First-principles data

compound & case & method & remark & log10 of the relative uptake rate on Mo(110) versus SiO$_2$ at 250 °C \\
\hline
clean Mo(110) compared with amorphous SiO$_2$ with an OH density of 4.1 nm⁻² & initial uptake of MoO2Cl2 after the inhibitor butanoic acid (100 Pa; a layer with a one-molecule gap in each cell wherever it stays), precursor pressure of 10 Pa & transition-state theory on r²SCAN+rVV10 (no better than guessing on published processes) & this method missed its lab check on sticking probabilities; first steps on ideal surfaces, not a film's selectivity; one patch of a glass that a learned potential made; the slab has a lower form; this approach missed its lab check on selectivity; uptake on SiO2 may be too low & 1.4 \\